Computed values

## Fe2Co3Ga (space group P-3m1), (11-20) surface
DFT-r2SCAN results
vacuum work function: 4.77 eV

## Nb5Al2C3 (space group R-3m), (01-18) surface
r²SCAN+rVV10 results
vacuum work function: 3.67 eV

## HfTi4N4(3 1 0) (space group I4/m)
DFT-r2SCAN results
vacuum work function: 3.02 eV

## La4CoNi(0 2 1) (space group P2_1/m), no spin
DFT-r2SCAN results
vacuum work function: 2.47 eV

## Li2AgGa2(01-15) (space group R-3m)
DFT-r2SCAN results
vacuum work function: 4.01 eV

## Ta6O(1 3 -1) (space group C2/m)
DFT-r2SCAN results
vacuum work function: 4.58 eV

## SrGe2(1 1 2) (space group I4_1/amd)
DFT-r2SCAN results
vacuum work function: 3.57 eV

## MnOs(1 1 0) (space group Pm-3m)
DFT-r2SCAN results
vacuum work function: 4.71 eV

## LiZn3Ga(1 0 -1) (space group P2_1/m)
DFT-r2SCAN results
vacuum work function: 3.83 eV

## Re2C (space group P63/mmc), (10-13) surface
DFT-r2SCAN results
vacuum work function: 4.98 eV

## Sc6Ni5(1 2 3) (space group Immm), no spin
DFT-r2SCAN results
vacuum work function: 3.52 eV

## TiCo3Ga2 (space group P-3m1), (11-20) surface
DFT-r2SCAN results
vacuum work function: 4.60 eV

## full-Heusler ScNi2In(1 1 0), no spin
DFT-r2SCAN results
vacuum work function: 4.01 eV

## Ir(2 1 1)
DFT-r2SCAN results
vacuum work function: 5.29 eV
observed: Ir (fcc, Fm-3m): work function 5.27 eV (298 K)

## Zr5CSb3(0001) (space group P6_3/mcm)
DFT-r2SCAN results
vacuum work function: 3.26 eV

## Zr6Co2N(1 0 -2) (space group P2_1/c), no spin
DFT-r2SCAN results
vacuum work function: 3.52 eV